Computed values

* Pb5Se7Sn2 (Immm), Immm ordering, 48% unlike pairs: BLYP calculated smallest direct gap 0.259 eV
* AlSeCl7 (P1): rev-vdW-DF2 calculated smallest direct gap 2.727 eV
* F3O3Tl3W (R3), pressure: 8 GPa: DD-r2SCANH calculated smallest direct gap 4.612 eV
* YNaSn2S4 (P2/m), on the lattice of YAgSn2S4: DFT (r2SCAN) calculated smallest direct gap 0.931 eV
* Cd2Al2SiGeO8F2 (C2), -0.8% uniaxial strain along [010]: DFT (r2SCAN) calculated smallest direct gap 3.417 eV
* BeHg4Te5 (I-4), +2.4% (001) biaxial strain: HSEsol calculated smallest direct gap 0.392 eV
* AlAsBiP (Cm): PBEsol+D3 (remark: doubtful: the gap is so narrow that the bands may be crossed or inverted) calculated smallest direct gap 0.649 eV
* AgAlCd2Se4 (Cm): M11 calculated smallest direct gap 5.953 eV
* ordered Ba0.5Ca0.5Te (P4/mmm), in the unit cell of BaSrTe2: DFT-PBEsol calculated smallest direct gap 1.524 eV
* InNbO4 (P2/c), uniaxially strained by +1.5% along [010], zero transverse strain: evGW@r2SCAN calculated smallest direct gap 5.464 eV, median energy of the optical transitions 9.463 eV
* C20H28S4 (P-1): rVV10 (remark: doubtful: the cell isn't fully relaxed) calculated smallest direct gap 1.188 eV
* Sr2La2ZnW2O12 (R-3): DFT (r2SCAN) calculated smallest direct gap 3.608 eV